DFT results

Calculations on the (11-23) facet of rhombohedral Zr6Ti2Re (R-3) with r2SCAN meta-GGA yield a work function of 3.55 eV. Calculations on the (201) facet of monoclinic MnFeAs2 (C2/m) with r2SCAN meta-GGA yield a work function of 4.80 eV.